First-principles data

r2SCAN+rVV10//rev-vdW-DF2 gives the reaction Al(N(CH3)2)(iPr-amd)* → Al(iPr-amd)* + N(CH3)2* on Al-terminated θ-CuAl2(001) (iPr-amd: N,N'-diisopropylacetamidinate) (remark: this method puts whole depositions too far uphill) a reaction energy (each species adsorbed separately) of 0.28 eV.

rev-vdW-DF2//r2SCAN+rVV10 predicts that the reaction Br* + H* → HBr(g) (recombinative desorption) at two neighbouring rebonded atoms at a step's foot (Si-Br and Si-H) on otherwise Cl-saturated Si(001)(2×1) containing rebonded SB steps (in-plane supercell area 4.73 nm²) (remark: not checked against measurements) has a reaction energy (to the separated products) of 3.14 eV, a reaction energy (to the adsorbed products, before desorption) of 2.55 eV and a desorption energy of the gaseous product of 0.60 eV.

r2SCAN+rVV10 predicts that the reaction C6H13S* + H2 → HexSH + H* at a full inhibitor layer of hexanethiol (bound by HexSH → C6H13S* + ½ H2; 6.1 per nm²) on bare Cu(111) (1.48 nm² cell) (remark: this method missed its lab check on layers' densities and losses) has a reaction energy (from the separated reactants to the adsorbed products) of 0.47 eV, a reaction energy (from the separated reactants to the separated products) of 1.86 eV and a desorption energy of the gaseous product of 1.39 eV.

RPBE//rev-vdW-DF2 predicts that the reaction Mo(NH)Cl3* + H* → Mo(NH)Cl2* + HCl* on Mo/N-terminated β-Mo2N(001) (remark: this method puts whole depositions too far uphill; the program warned about an electronic state) has a reaction energy (each species adsorbed separately) of 1.99 eV.

RPBE//rev-vdW-DF2 gives the reaction TiI4* + Si* → TiI3* + SiI* on Si-terminated C54-TiSi2(111) (remark: this method puts whole depositions too far uphill; the surface itself rearranges) a reaction energy (each species adsorbed separately) of -0.43 eV.

HSE06-D3(BJ)//r2SCAN+rVV10 gives the etch step (*Ge)GeCl3 + *Ge-Cl → *Ge-*Ge + GeCl4(g), where the two that stay were already bonded before the step (GeCl4 leaving, with a neighbour's Cl; once the site has reacted with 2 HCl) on (2×1) Ge(100) with Cl on every dimer atom, one each (1.28 nm² slab cell) (remark: not checked against measurements; includes the strain of a crowded layer) a reaction energy (to the adsorbed products, before desorption) of 0.87 eV.

HSE06-D3(BJ)//r2SCAN+rVV10 predicts that the reaction O-SiHCl2* + H → O-SiCl2* + H2 (hydrogen abstraction by a radical; following O-H* + SiHCl3 → O-SiHCl2* + HCl; the grafted Si is bonded to one O of the surface) on (101)-oriented alpha-cristobalite SiO2 with a silanol number of 4.9 OH/nm2 (all single silanols) (A_cell = 1.63 nm²) (remark: not checked against measurements) has a reaction energy (from the separated reactants to the separated products) of -0.49 eV, a reaction energy (from the separated reactants to the adsorbed products, before desorption) of -0.58 eV and a desorption energy of the gaseous product of 0.09 eV.

rev-vdW-DF2 predicts that the reaction Ni(tmeda)Cl2* → Ni(tmeda)Cl* + Cl* on Ni-terminated δ-Ni2Si(100) (axes b < a < c) (tmeda: tetramethylethylenediamine) (remark: this method puts whole depositions too far uphill) has a reaction energy (each species adsorbed separately) of -1.38 eV.